Computed values

DFT-r2SCAN predicts that monoclinic CuZn2AlS4 [Pc] has an elastic shear modulus of 36 GPa and a Young's modulus of elasticity of 95 GPa.